Simulation summary

Calculations on an O vacancy with added N near the interface of amorphous HfO2 on amorphous SiO2 (1.2 Å into the amorphous HfO2 from interface 1) with TASK (remark: one site in one model; includes a wider rearrangement of the stack; the same calculation in HSE06 missed its lab check) yield a thermodynamic charge-state transition energy (+2/-1) measured from the valence band top of amorphous HfO₂ of 1.40 eV.